We ran r²SCAN+rVV10 on Gd3RuO7 in Cmcm (remark: the magnetic order is undecided) and found that its net magnetic moment μ is 0.36 Bohr magnetons per atom.
When BaMn2As2 in I4/mmm is calculated with r²SCAN+rVV10, the net magnetic moment μ is 0.00 Bohr magnetons per atom.
When BaPt12 in I4/mmm is calculated with r²SCAN, the net magnetic moment μ is 0.00 Bohr magnetons per atom.
When Li2ScInO4 in I-4m2 is calculated with r²SCAN, the net magnetic moment μ is 0.00 Bohr magnetons per atom.